First-principles data

With DFT (PBEsol), we obtain for B_i⁰ in C15b ZrCu5 (zirconium-rich, 24 atoms/cell) a ΔEf of 1.27 eV.
With PBE+D3, we obtain for a (110)-oriented ordered Ge0.5Si0.5O2 surface (C222_1, no. 20) (film thickness 15.2 Å) a calculated lowest direct bandgap of 3.949 eV.